Within DFT (r2SCAN), ZnTiWO6 (R3) is found to have a theoretical minimum direct band gap of 3.15 eV.

MgIn2Te4 (magnesium indium telluride) (I-4) was studied in hybrid DFT (HSE06), where its theoretical minimum direct band gap equals 2.03 eV and its theoretical band gap with SOC equals 1.72 eV.